First-principles data

GGA-PBEsol run on YTl2InBr6 in R3, Pb_In defect, substituted fraction x = 1/4 finished: total spin moment per cell = 1 Bohr magnetons, highest spin magnetic moment among all atomic sites = 0.311 Bohr magnetons